Simulation summary

r²SCAN+rVV10 run on C9H8Cl2O (P2_1/c) finished: electrons per atom (filled shells, C 2p) = 2.8, band centre from the valence band top (filled shells, C 2p) = -4.34 eV, electrons per atom (filled shells, H 1s) = 0.7, band centre from the valence band top (filled shells, H 1s) = -5.03 eV, electrons per atom (filled shells, O 2p) = 4.6, band centre from the valence band top (filled shells, O 2p) = -3.33 eV